First-principles data

Task: estimate the ωB97M(2) with measured sublimation enthalpies result for the reaction MoOCl4(g) + 3 H2(g) → Mo(s) + 4 HCl(g) + H2O(g) (remark: the same calculation in ωB97M-V missed its lab check).
Answer: reaction enthalpy at 298 K -0.41 eV

Task: estimate the CCSD(T) with measured sublimation enthalpies result for the reaction Ru(C6H6)(chd)(g) + 12 O2(g) → Ru(s) + 12 CO2(g) + 7 H2(g) (chd: 1,3-cyclohexadiene).
Answer: reaction enthalpy at 298 K -51.77 eV

Task: estimate the CCSD(T) with measured sublimation enthalpies and rev-vdW-DF2's formation energy of the solid result for the reaction TiCl4(g) + 8 SiH3Cl(g) → TiSi2(s) + 6 SiCl2(g) + 12 H2(g).
Answer: reaction enthalpy at 298 K 7.79 eV

Task: estimate the ωB97M-V with measured sublimation enthalpies and rev-vdW-DF2's formation energy of the solid result for the reaction 7 AlH3(N(CH3)3)(g) + TiI4(g) → Al3Ti(s) + 4 AlH2I(g) + 7 N(CH3)3(g) + 13/2 H2(g) (remark: this method missed its lab check).
Answer: reaction enthalpy at 298 K 1.97 eV

Task: estimate the ωB97M-V with measured sublimation enthalpies and rev-vdW-DF2's formation energy of the solid result for the reaction 7/2 [AlH(CH3)2]2(g) + 1/3 [CuCl]3(g) → CuAl2(s) + 4 Al(CH3)3(g) + Al(CH3)2Cl(g) + 7/2 H2(g) (remark: this method missed its lab check).
Answer: reaction enthalpy at 298 K 0.43 eV

Q: What does CCSD(T) with measured sublimation enthalpies and rev-vdW-DF2's formation energy of the solid give for the reaction TaBr5(g) + 7/3 [AlCl3]2(g) + 7 H2(g) → Al3Ta(s) + 5/3 AlBr3(g) + 14 HCl(g)?
A: The reaction enthalpy at 298 K is 14.70 eV.

Task: estimate the ωB97M(2) with measured sublimation enthalpies and rev-vdW-DF2's formation energy of the solid result for the reaction 11 Al(CH3CH(CH2)CH3)3(g) + 2 Rh(C2H4)2Cp(g) → Rh2Al9(s) + 2 AlCp(g) + 33 CH3C(CH2)CH3(g) + 4 C2H4(g) + 33/2 H2(g) (remark: the same calculation in ωB97M-V missed its lab check).
Answer: reaction enthalpy at 298 K 19.19 eV

Q: What does CCSD(T) with measured sublimation enthalpies and rev-vdW-DF2's formation energy of the solid give for the reaction MoO2Cl2(g) + 5 SiH3N(CH3)2(g) → MoSi2(s) + 5 CH3NCH2(g) + SiCl2(g) + 2 SiO(g) + 10 H2(g)?
A: The reaction enthalpy at 298 K is 6.65 eV.

Q: What does ωB97M(2) with measured sublimation enthalpies and rev-vdW-DF2's formation energy of the solid give for the gas-to-solid reaction forming one NiSi(s) from Ni(PF3)4(g) and 1/3 Si3H8(g), with 4 PF3(g) and 4/3 H2(g) as by-products (remark: the same calculation in ωB97M-V missed its lab check)?
A: The reaction enthalpy at 298 K is 2.42 eV.

Task: estimate the ωB97M-V with measured sublimation enthalpies and rev-vdW-DF2's formation energy of the solid result for the reaction [NiCl2]2(g) + 8/7 SiH3CH3(g) → Ni2Si(s) + 1/7 SiCl4(g) + 8/7 CH3(g) + 24/7 HCl(g) (remark: this method missed its lab check).
Answer: reaction enthalpy at 298 K -0.94 eV

Task: estimate the ωB97M(2) with measured sublimation enthalpies result for the reaction Rh(C2H4)2(acac)(g) + 19/4 O2(g) → Rh(s) + 2 C2H4(g) + 3 CO2(g) + 2 CO(g) + 7/2 H2O(g) (acac: acetylacetonate) (remark: the same calculation in ωB97M-V missed its lab check).
Answer: reaction enthalpy at 298 K -18.97 eV

Q: What does ωB97M-V with measured sublimation enthalpies give for the reaction Ir(C2H4)2Cp(g) + 6 chd(g) → Ir(s) + 7 C6H6(g) + 7/2 H2(g) + 3 CH4(g) (chd: 1,3-cyclohexadiene) (remark: this method missed its lab check)?
A: The reaction enthalpy at 298 K is -5.41 eV.

Q: What does ωB97M-V with measured sublimation enthalpies and rev-vdW-DF2's formation energy of the solid give for the reaction 1/2 [Cu(Me-amd)]2(g) + 8/3 [AlH(CH3)2]2(g) → CuAl(s) + 1/3 Al(Me-amd)(CH3)2(g) + 2/3 AlH2(Me-amd)(g) + 10/3 Al(CH3)3(g) + 2 H2(g) (Me-amd: N,N'-dimethylacetamidinate) (remark: this method missed its lab check)?
A: The reaction enthalpy at 298 K is -0.29 eV.

Task: estimate the ωB97M(2) with measured sublimation enthalpies and rev-vdW-DF2's formation energy of the solid result for the reaction RhH(PF3)4(g) + SiH2Cl2(g) → RhSi(s) + 4 PF3(g) + 1/2 H2(g) + 2 HCl(g) (remark: the same calculation in ωB97M-V missed its lab check).
Answer: reaction enthalpy at 298 K 1.89 eV

Task: estimate the ωB97M-V with measured sublimation enthalpies and rev-vdW-DF2's formation energy of the solid result for the reaction 3 MoF6(g) + 7 SiH3CH3(g) → Mo3Si(s) + 6 SiF3CH3(g) + 10 H2(g) + CH4(g) (remark: this method missed its lab check).
Answer: reaction enthalpy at 298 K -29.14 eV

Q: What does ωB97M-V with measured sublimation enthalpies and rev-vdW-DF2's formation energy of the solid give for 2 Ru(CO)5 (g) + 9 SiH2Cl2 (g) → Ru2Si3 (s) + 6 SiHCl3 (g) + 10 CO (g) + 6 H2 (g) (remark: this method missed its lab check)?
A: The reaction enthalpy at 298 K is -0.89 eV.